rhombohedral InGa₃AsSb₃ in R3m by r²SCAN -> electronic density of states near the Fermi level (within about 0.2 eV) 0.042 states/eV per atom